Formula; Symmetry; Method; Heat of formation [eV/atom]
TaCo2B2; I4/mmm; PBEsol; -0.63